{"compound": "BaAlNiGe₂", "space_group": "F222", "method": "PBEsol", "volume [Å^3/atom]": 19.8}